First-principles data

## amorphous SiO2 surface with 4.1 OH groups per nm², band of the antisymmetric deformation of CH3 bonded to N (mixed with the antisymmetric deformation of CH3 bonded to C; scissor of CH2 bonded to C and N; 6 modes per cell) at the reacting site after the step O-H* + Hf(NEtMe)4 → O-Hf(NEtMe)3* + HNEtMe, 1.5 nm² cell
r2SCAN+rVV10 results
remark: not checked against measurements; one small patch, and a learned potential made the glass; the product may have lower forms
I_IR per cell (E ⊥ surface): 9.6 km/mol

## clean Si(111)-2×2 with adatoms, band of the antisymmetric Si-H stretch of SiH2 bonded to C and Si (one mode per cell) at the reacting site after the step SiH3CH3(g) → SiH2CH3* + H* (at an adatom and the nearest rest atom (bare Si and bare Si)), 1.5 nm² cell
DFT-PBEsol results
remark: not checked against measurements; the product may have lower forms; rough, from few k-points
sum of the two in-plane components of the infrared intensity per cell: 130 km/mol